Simulation summary

Task: estimate the PET-OMAD-S (machine-learned potential) result for titanium vanadium carbide (Ti₂VC₂) (space group C2/m, #12).
Answer: shear modulus (Hill average) 108.0 GPa, Young's modulus (Hill average) 272.8 GPa, Poisson's ratio (Hill average) 0.263, longitudinal speed of sound in a polycrystal 8.164 km/s, transverse speed of sound in a polycrystal 4.628 km/s and elastic Debye temperature 683.8 K

Q: What does MACE-MPA-0 (machine-learned potential) give for intermetallic Ag₂In₃ (space group C2/m, #12)?
A: The shear modulus (Hill average) is 5.30 GPa, the Young's modulus (Hill average) is 15.33 GPa, the Poisson's ratio (Hill average) is 0.447, the longitudinal speed of sound in a polycrystal is 2.578 km/s, the transverse speed of sound in a polycrystal is 0.801 km/s and the elastic Debye temperature is 96.18 K.

Task: estimate the SevenNet-l3i5 (machine-learned potential) result for Ga4Al2N3AsP2 (space group R3).
Answer: shear modulus (Hill average) 25.90 GPa, Young's modulus (Hill average) 69.84 GPa, elastic constant C11 101.2 GPa, elastic constant C12 56.09 GPa, elastic constant C13 57.16 GPa and elastic constant C33 163.3 GPa

Q: What does HSE06 hybrid DFT give for Y₂SeSTe (space group Imm2, #44)?
A: The shear modulus (Hill average) is 23.49 GPa, the Young's modulus (Hill average) is 60.07 GPa, the energy of mixing from Y2Se2Te and Y2S2Te in the Immm structure is 12.20 meV/atom, the Poisson's ratio (Hill average) is 0.278, the longitudinal speed of sound in a polycrystal is 4.150 km/s and the transverse speed of sound in a polycrystal is 2.300 km/s.